{"compound": "amorphous SiO2 with 4.1 OH per nm²", "system": "reaction O-H* + MgCp2 → O-Mg(C5H5)* + CpH (first ligand exchange), 1.45 nm² cell", "method": "r2SCAN+rVV10", "remark": "a ligand has slipped in that state; one patch of a glass that a learned potential made; the reference surface relaxed to a lower form", "ZPE correction to E_ads (before reaction) [eV]": -0.03}
{"compound": "clean GaAs (110)", "system": "reaction In(CH3)3(g) → In(CH3)2* + CH3* (dissociative adsorption; In(CH3)2 goes to the As atom and CH3 to the Ga atom) at two bonded surface atoms (bare Ga and bare As), 1.35 nm² cell", "method": "r2SCAN+rVV10", "ΔZPE_ads before reaction [eV]": 0.04, "ZPE correction to the reaction energy, separated reactants → product [eV]": 0.06}
{"compound": "F-terminated α-Al₂O₃(0001) (15.3 F/nm²)", "system": "ligand transfer F* + AlCl(CH3)2 → CH3* + AlFCl(CH3), which hands CH3 to a top Al atom (originally bonded to 3 O and 3 F; already with 1 CH3 in place of as many F), 1.37 nm² cell", "method": "r2SCAN+rVV10", "zero-point energy correction to the pre-reaction adsorption energy [eV]": 0.02}
{"compound": "adsorbate-free Ge(001)-(2×1)", "system": "reaction SiH2I2(g) → SiH2I* + I* (dissociative adsorption; the two halves go to facing atoms of two dimer rows) at whichever two nearby dimer atoms give the lowest path (bare Ge and bare Ge), 2.56 nm² cell", "method": "r2SCAN+rVV10", "ΔZPE_ads before reaction [eV]": 0.00, "ZPE correction to the reaction energy, separated reactants → product [eV]": 0.01}
{"compound": "clean GaSb (110)", "system": "reaction AsH2C(CH3)3(g) → AsH2* + C(CH3)3* (dissociative adsorption; AsH2 goes to the Ga atom and C(CH3)3 to the Sb atom) at two bonded surface atoms (bare Ga and bare Sb), 1.58 nm² cell", "method": "r2SCAN+rVV10", "ΔZPE_ads before reaction [eV]": 0.02, "ZPE correction to the reaction energy, separated reactants → product [eV]": -0.03}
{"compound": "hydroxylated monoclinic HfO2(-111), with 2.3 terminal OH and 2.3 bridging OH per nm²", "system": "reaction O-H* + SiH3Cl → O-SiH3* + HCl (first ligand exchange), 1.31 nm² cell", "method": "r2SCAN+rVV10", "ZPE correction to E_ads (before reaction) [eV]": 0.09}
{"compound": "W(110), with half a layer of O in threefold hollows (2×1)", "system": "reaction ZnEt2 → ZnEt* + Et* (dissociative adsorption), 1.13 nm² cell", "method": "r2SCAN+rVV10", "ΔZPE_ads before reaction [eV]": 0.01, "ZPE correction to the reaction energy, separated reactants → product [eV]": 0.03}
{"compound": "β-Si₃N₄(0001) with Cl and NH coverages of 6.0 and 6.0 nm⁻², respectively", "system": "etch step (*N)2(*NH)SiCl + Cl2(g) → (*N)(*NH)SiCl2 + *NCl (Cl2 breaking the Si-N back bond (to *N)), 1.50 nm² cell", "method": "r2SCAN+rVV10", "zero-point energy correction to the pre-reaction adsorption energy [eV]": 0.01, "ZPE correction to the reaction energy (separated reactants → product) [eV]": 0.02}